[ωB97X-D3(BJ)] gaseous Ta(NEt)I3⁻, doublet, anion of: (ethylimido)triiodotantalum: largest I–Ta–N bond angle = 113 degrees